According to ωB97M-V//ωB97X-D3(BJ), the gas-phase reaction between VOCl3 and HI yielding the addition product V(OH)Cl3I has an Eckart-barrier tunneling enhancement factor at the highest saddle point at 100 °C of 1.9, an Eckart-barrier tunneling enhancement factor at the highest saddle point at 200 °C of 1.5, an Eckart-barrier tunneling enhancement factor at the highest saddle point at 300 °C of 1.3 and an Eckart-barrier tunneling enhancement factor at the highest saddle point at 400 °C of 1.2.
At the ωB97M-V//ωB97X-D3(BJ) level, the gas-phase addition Rh(Me-amd)(CO)2 + N2H4 = Rh(Me-amd)(NH2)2(CO)2 (Me-amd: N,N'-dimethylacetamidinate) (remark: spin-contaminated) shows an Eckart-barrier tunneling enhancement factor at the highest saddle point at 100 °C of 1.4, an Eckart-barrier tunneling enhancement factor at the highest saddle point at 200 °C of 1.2, an Eckart-barrier tunneling enhancement factor at the highest saddle point at 300 °C of 1.1 and an Eckart-barrier tunneling enhancement factor at the highest saddle point at 400 °C of 1.1.
At the ωB97M-V//ωB97X-D3(BJ) level, the gas-phase oxidative addition CoH(PF3)3 + NH3 → CoH2(NH2)(PF3)3 shows a Eckart tunneling factor at the highest transition state (100 °C, quintet path) of 1.1, a Eckart tunneling factor at the highest transition state (200 °C, quintet path) of 1.1, a Eckart tunneling factor at the highest transition state (300 °C, quintet path) of 1.1 and a Eckart tunneling factor at the highest transition state (400 °C, quintet path) of 1.
According to ωB97M-V//ωB97X-D3(BJ), the gas-phase abstraction B(CH3)3 + OH → B(CH2)(CH3)2 + H2O has an Eckart-barrier tunneling enhancement factor at the highest saddle point at 100 °C of 1.1, an Eckart-barrier tunneling enhancement factor at the highest saddle point at 200 °C of 1.1, an Eckart-barrier tunneling enhancement factor at the highest saddle point at 300 °C of 1 and an Eckart-barrier tunneling enhancement factor at the highest saddle point at 400 °C of 1.